Computed values

Compound & System & Functional & Remark & Quadrupole coupling C_Q of ⁷¹Ga [MHz] \\
\hline
amorphous InGaZnO4 (cooled at 270 K/ps) & Ga atom (bonded to 5 O at 1.84 to 2.11 Å), defect-free, quenched sample 6 & LAK on r2SCAN geometries & such values missed their lab check; a learned potential made the glass; the sign means little, as η is near 1 & 15.7 \\
amorphous Ga-Zn mixed oxide with a molar Ga-to-Zn ratio of 1:1 & Ga atom (bonded to 4 O; 3.06 Å from the defect) at an O vacancy (charge +2; the missing O was bonded to 2 Ga and 2 Zn; nearest metals Ga at 2.5 Å, Zn at 2.6 Å, Zn at 3.0 Å, Ga at 3.1 Å and Zn at 3.1 Å) & HSE06 on r2SCAN geometries & such values missed their lab check; a learned potential made the glass & -25.2 \\